DFT results

| Compound | Functional | Remark | Rate per path of descending the step by exchange (25 °C) [s⁻¹] | Rate per path of descending the step by exchange (100 °C) [s⁻¹] | Rate per path of descending the step by exchange (250 °C) [s⁻¹] | Rate per path of descending the step by exchange (400 °C) [s⁻¹] |
|---|---|---|---|---|---|---|
| lone Mo adatom at a step of Cu(100) whose edge runs along a close-packed row | transition-state theory on r²SCAN+rVV10 | this method missed its lab check on barriers; the adatom is metastable, as it's lower once it enters or rearranges the surface; the prefactor is assumed, and may be tenfold off | 3800 | 230000 | 2.4e+07 | 3.2e+08 |